Computed values

compound, system, theory, remark, result
solid Ti(C5H4tBu)(C5H7N2)Cl2 (C5H7N2 has SMILES Cc1cc(C)[n-]n1), "molecular crystal in the P1̄ structure, primitive cell of 2 formula units", r²SCAN-D4//rev-vdW-DF2, "the same calculation in rev-vdW-DF2 missed its lab check on differences between like compounds; melting and decomposition are ignored; this method overstates metal-organics' vapor pressures, on average over tenfold", log10 of the vapor pressure in Pa (25 °C) -1.5; log10 of the vapor pressure in Pa (100 °C) 2.4; log10 of the vapor pressure in Pa (150 °C) 4.2; log10 of the vapor pressure in Pa (200 °C) 5.6; sublimation temperature at a vapor pressure of 1 Torr 367 K
solid C6H12BNO3 (SMILES C1C[N+]23CCO[B-]2(O1)OCC3), "molecular crystal, space group Pca21, 4 formula units per primitive cell", r²SCAN+rVV10//rev-vdW-DF2, the same calculation in rev-vdW-DF2 missed its lab check on differences between like compounds; melting and decomposition are ignored; the molecule's bonding changes as it leaves the crystal, log10 of the vapor pressure in Pa (25 °C) -6.3; log10 of the vapor pressure in Pa (150 °C) 0.0; log10 of the vapor pressure in Pa (200 °C) 1.6; log10 of the vapor pressure in Pa (250 °C) 2.9; sublimation temperature at a vapor pressure of 1 Torr 492 K